formula, theory, remark, result
"glassy zinc silicon tungsten indium oxide (Si/(Zn+Si+W+In) = 0.3, W/(Zn+Si+W+In) = 0.2, In/(Zn+Si+W+In) = 0.06)", r2SCAN+rVV10, a learned potential made the glass, harmonic heat capacity (100 K) 0.202 J/(g K); harmonic heat capacity (150 K) 0.288 J/(g K); harmonic heat capacity (200 K) 0.354 J/(g K); harmonic heat capacity (250 K) 0.405 J/(g K); harmonic heat capacity (300 K) 0.445 J/(g K); harmonic heat capacity (400 K) 0.502 J/(g K)
glassy silicon phosphorus oxide (Si₀.₇₉P₀.₂₁O₂.₁₀₅), r2SCAN+rVV10, a learned potential made the glass, harmonic heat capacity (500 K) 0.964 J/(g K); harmonic heat capacity (600 K) 1.03 J/(g K)
glassy silicon zinc oxide (Zn/(Si+Zn) = 0.28), r2SCAN+rVV10, a learned potential made the glass, harmonic heat capacity (100 K) 0.261 J/(g K); harmonic heat capacity (150 K) 0.389 J/(g K); harmonic heat capacity (200 K) 0.494 J/(g K); harmonic heat capacity (250 K) 0.580 J/(g K); harmonic heat capacity (300 K) 0.651 J/(g K); harmonic heat capacity (400 K) 0.757 J/(g K)
"glassy Te-Ge-In (15 at.% Ge and 15 at.% In, balance Te)", r2SCAN+rVV10, a learned potential made the glass, harmonic heat capacity (500 K) 0.210 J/(g K); harmonic heat capacity (600 K) 0.211 J/(g K)
"glassy tin aluminum silicon indium oxide (Al/(Sn+Al+Si+In) = 0.3, Si/(Sn+Al+Si+In) = 0.14, In/(Sn+Al+Si+In) = 0.12)", r2SCAN+rVV10, a learned potential made the glass, harmonic heat capacity (500 K) 0.560 J/(g K); harmonic heat capacity (600 K) 0.584 J/(g K)
"glassy SiLaON (27.9 at.% Si, 8.8 at.% La, 51.9 at.% O and 11.4 at.% N)", r2SCAN+rVV10, a learned potential made the glass, harmonic heat capacity (500 K) 0.675 J/(g K); harmonic heat capacity (600 K) 0.715 J/(g K)
amorphous Hf81Ba19 oxide, r2SCAN+rVV10, a learned potential made the glass, harmonic heat capacity (100 K) 0.125 J/(g K); harmonic heat capacity (150 K) 0.179 J/(g K); harmonic heat capacity (200 K) 0.220 J/(g K); harmonic heat capacity (250 K) 0.251 J/(g K); harmonic heat capacity (300 K) 0.273 J/(g K); harmonic heat capacity (400 K) 0.301 J/(g K)
"glassy silicon aluminum calcium oxide (Al/(Si+Al+Ca) = 0.33, Ca/(Si+Al+Ca) = 0.13)", r2SCAN+rVV10, a learned potential made the glass; the cells have voids, harmonic heat capacity (500 K) 0.963 J/(g K); harmonic heat capacity (600 K) 1.02 J/(g K)
glassy aluminum tellurium oxide (Al/(Al+Te) = 0.42), r2SCAN+rVV10, a learned potential made the glass, harmonic heat capacity (100 K) 0.193 J/(g K); harmonic heat capacity (150 K) 0.280 J/(g K); harmonic heat capacity (200 K) 0.350 J/(g K); harmonic heat capacity (250 K) 0.404 J/(g K); harmonic heat capacity (300 K) 0.446 J/(g K); harmonic heat capacity (400 K) 0.501 J/(g K)
"glassy tin indium tungsten oxide (In/(Sn+In+W) = 0.2, W/(Sn+In+W) = 0.15)", r2SCAN+rVV10, a learned potential made the glass, harmonic heat capacity (100 K) 0.154 J/(g K); harmonic heat capacity (150 K) 0.226 J/(g K); harmonic heat capacity (200 K) 0.282 J/(g K); harmonic heat capacity (250 K) 0.325 J/(g K); harmonic heat capacity (300 K) 0.356 J/(g K); harmonic heat capacity (400 K) 0.397 J/(g K)
glassy gallium zinc oxide (Zn/(Ga+Zn) = 0.38), r2SCAN+rVV10, a learned potential made the glass, harmonic heat capacity (100 K) 0.220 J/(g K); harmonic heat capacity (150 K) 0.318 J/(g K); harmonic heat capacity (200 K) 0.393 J/(g K); harmonic heat capacity (250 K) 0.450 J/(g K); harmonic heat capacity (300 K) 0.493 J/(g K); harmonic heat capacity (400 K) 0.547 J/(g K)
amorphous Si71P18Ge11 oxide, r2SCAN+rVV10, a learned potential made the glass, harmonic heat capacity (100 K) 0.257 J/(g K); harmonic heat capacity (150 K) 0.395 J/(g K); harmonic heat capacity (200 K) 0.511 J/(g K); harmonic heat capacity (250 K) 0.609 J/(g K); harmonic heat capacity (300 K) 0.691 J/(g K); harmonic heat capacity (400 K) 0.818 J/(g K)
"glassy zinc tin tungsten oxide (Sn/(Zn+Sn+W) = 0.34, W/(Zn+Sn+W) = 0.13)", r2SCAN+rVV10, a learned potential made the glass, harmonic heat capacity (500 K) 0.467 J/(g K); harmonic heat capacity (600 K) 0.482 J/(g K)
"glassy SiC (atomic ratio Si:C = 62:38, 2.555 g/cc)", r2SCAN+rVV10, a learned potential made the glass, harmonic heat capacity (100 K) 0.206 J/(g K); harmonic heat capacity (150 K) 0.384 J/(g K); harmonic heat capacity (200 K) 0.538 J/(g K); harmonic heat capacity (250 K) 0.661 J/(g K); harmonic heat capacity (300 K) 0.757 J/(g K); harmonic heat capacity (400 K) 0.885 J/(g K)
"glassy Te-Ge-Se (40 at.% Ge and 18 at.% Se, balance Te)", r2SCAN+rVV10, a learned potential made the glass, harmonic heat capacity (100 K) 0.195 J/(g K); harmonic heat capacity (150 K) 0.224 J/(g K); harmonic heat capacity (200 K) 0.237 J/(g K); harmonic heat capacity (250 K) 0.244 J/(g K); harmonic heat capacity (300 K) 0.248 J/(g K); harmonic heat capacity (400 K) 0.252 J/(g K)
"melt-quenched amorphous Ta-Cu-Ti (15 at.% Cu and 6 at.% Ti, balance Ta)", DFT (r2SCAN), a learned potential made the glass; some cells are partly ordered, harmonic heat capacity (500 K) 0.158 J/(g K); harmonic heat capacity (600 K) 0.159 J/(g K)
"melt-quenched amorphous Fe-P-Si-Ta (18 at.% P, 16 at.% Si and 10 at.% Ta, balance Fe)", DFT (r2SCAN), a learned potential made the glass, harmonic heat capacity (100 K) 0.203 J/(g K); harmonic heat capacity (150 K) 0.283 J/(g K); harmonic heat capacity (200 K) 0.330 J/(g K); harmonic heat capacity (250 K) 0.357 J/(g K); harmonic heat capacity (300 K) 0.374 J/(g K); harmonic heat capacity (400 K) 0.393 J/(g K)
"glassy SiON (38.6 at.% Si, 30.1 at.% O and 31.3 at.% N)", r2SCAN+rVV10, a learned potential made the glass, harmonic heat capacity (100 K) 0.198 J/(g K); harmonic heat capacity (150 K) 0.349 J/(g K); harmonic heat capacity (200 K) 0.486 J/(g K); harmonic heat capacity (250 K) 0.605 J/(g K); harmonic heat capacity (300 K) 0.706 J/(g K); harmonic heat capacity (400 K) 0.859 J/(g K)
"glassy SiAlZrON (20.7 at.% Si, 8.1 at.% Al, 8.1 at.% Zr, 49.1 at.% O and 13.9 at.% N)", r2SCAN+rVV10, a learned potential made the glass, harmonic heat capacity (100 K) 0.205 J/(g K); harmonic heat capacity (150 K) 0.338 J/(g K); harmonic heat capacity (200 K) 0.451 J/(g K); harmonic heat capacity (250 K) 0.545 J/(g K); harmonic heat capacity (300 K) 0.621 J/(g K); harmonic heat capacity (400 K) 0.731 J/(g K)
"melt-quenched amorphous Co-Fe-Ta-Nb (21 at.% Fe, 17 at.% Ta and 12 at.% Nb, balance Co)", DFT (r2SCAN), a learned potential made the glass, harmonic heat capacity (500 K) 0.292 J/(g K); harmonic heat capacity (600 K) 0.294 J/(g K)
"melt-quenched amorphous Zr-Ta-Si (34 at.% Ta and 6 at.% Si, balance Zr)", DFT (r2SCAN), a learned potential made the glass, harmonic heat capacity (500 K) 0.208 J/(g K); harmonic heat capacity (600 K) 0.209 J/(g K)
amorphous Co63Cr20Zr17, DFT (r2SCAN), a learned potential made the glass, harmonic heat capacity (500 K) 0.386 J/(g K); harmonic heat capacity (600 K) 0.389 J/(g K)
amorphous Si12Te88, r2SCAN+rVV10, a learned potential made the glass, harmonic heat capacity (500 K) 0.212 J/(g K); harmonic heat capacity (600 K) 0.213 J/(g K)
amorphous Si52Al48 oxide, r2SCAN+rVV10, a learned potential made the glass, harmonic heat capacity (100 K) 0.253 J/(g K); harmonic heat capacity (150 K) 0.413 J/(g K); harmonic heat capacity (200 K) 0.551 J/(g K); harmonic heat capacity (250 K) 0.666 J/(g K); harmonic heat capacity (300 K) 0.760 J/(g K); harmonic heat capacity (400 K) 0.899 J/(g K)